DFT results

formula, symmetry, system, theory, result
WTiO4, Pmc21, "N substituting for O (next to 2 W), 1 in 16", hybrid DFT (HSE06), substitution energy 0.95 eV
TiAlNb2C4, C2/m, -, PET-OMat-S (machine-learned potential), energy of formation -0.36 eV per atom